First-principles data

r²SCAN gives Ge3Si (P-4m2) a volume per atom of 22.0 A^3/atom.
r²SCAN predicts that yttrium antimonide (YSb3) (P6_3/mmc) (spin-restricted) has a volume per atom of 27.2 A^3/atom.
PBEsol+DMFT at 600 K with a fixed double counting predicts that manganese iron boride (MnFeB3) (Cmcm) (double counting: fixed, bands: pbesol, kelvin: 600) has a relative DMFT spectral weight of the magnetic ions at the poorer gap edge (taken as 0 for no gap or a gap set by a wide band) of 0.00 %.
diffusion Monte Carlo on cohesion (with LDA's fixed nodes) predicts that trigonal K3NaSe2O8 has a DMC atomization energy per atom of 3.78 eV/atom.
r²SCAN predicts that the (001) surface plane of intermetallic CoBe3 (I4/mmm) has a surface energy σ of 2.68 J m⁻².
r²SCAN gives Fe3Ni4Ga (I4/mmm) a heat of formation of -0.16 eV/atom.
r2SCAN+U+rVV10 gives Mo3CuY4Ba8O24 (I4/mmm) a maximum magnetic moment on an individual atom of 0.71 μ_B, a magnetization of 0.00 T and an energetic preference for ferromagnetism over the lowest-lying alternative ordering of -8 meV per magnetic atom.
derived from the RPA on the spins' coupling (on r2SCAN+U's orbitals) gives magnesium nickel manganese oxide (Mg3Ni3MnO8) (C2/m) an absolute RPA energy difference between the ferromagnetic state and the lowest-energy competing magnetic order of 65 meV per magnetic atom.